Hf2TeSe3 in Cm | r2SCAN+D3(BJ) | energy of mixing ΔE_mix (reference states: HfSe₂ and HfTe₂, both in space group P3̄m1): 7.986 meV per atom